rev-vdW-DF2 predicts that the band of the bend of CH bonded to two C (the 4th highest in wavenumber of 6 such; 2 modes per cell) at the reacting site after the step O-H* + SiPh(OMe)3 → O-SiPh(OMe)2* + MeOH on OH-terminated amorphous SiO2 (4.1 OH nm⁻²) (in-plane cell area of 1.5 nm²) (remark: not checked against measurements; one small patch, and a learned potential made the glass; the product may have lower forms) has an IR band intensity per simulation cell (electric field along the surface normal) of 5.0 km/mol. DD-PBE0 gives one F atom replacing one O atom in a-InGaZnO4 (O site, original bond lengths 1.91 Å (Zn) and 2.16, 2.16, 2.29 Å (In), Fermi energy at the CBM, relative to ½F2 and ½O2) (remark: a learned potential made the glass; not checked against measurements; one site in one model) an E^f (q = +1) of -0.34 eV. rev-vdW-DF2 predicts that the dissociation of adsorbed CH2C(CH)O into adsorbed CH2C(C)O and H on Ru(10-11) (remark: this method missed its lab check) has a forward activation barrier from the adsorbed reactant of 0.40 eV. HSE06 hybrid DFT gives the F-F pair (F_O–F_i) in monoclinic hafnia (charge +1, spin 1/2, on the O site with 3 Hf at a mean 2.08 Å, about C1 symmetry, nucleus: Hf with 6 O at 2.04 to 2.22 Å and 2 F at 2.22 to 2.43 Å, 2.21 Å from the atom with the most spin) (remark: a lower, rearranged state exists) a site spin magnetisation (Voronoi-cell integration) of -0.003 electrons and a Nd↑ − Nd↓ in the atom's PAW sphere of -0.003 electrons.